Sr2Sc2Se5 (space group No. 46) by PET-OMAD-S (machine-learned potential) → Voigt–Reuss–Hill shear modulus 17.44 GPa, polycrystalline Young's modulus (Hill) 46.32 GPa, ν_VRH 0.328, longitudinal wave velocity of the polycrystalline aggregate 3.973 km/s, transverse wave speed cT in a polycrystalline solid 2.010 km/s, θD from elastic constants 220.3 K
V8CrMo3 (space group No. 12) by MACE-MPA-0 (machine-learned potential) → Voigt–Reuss–Hill shear modulus 57.17 GPa, polycrystalline Young's modulus (Hill) 158.0 GPa, ν_VRH 0.382, longitudinal wave velocity of the polycrystalline aggregate 6.356 km/s, transverse wave speed cT in a polycrystalline solid 2.776 km/s, θD from elastic constants 387.8 K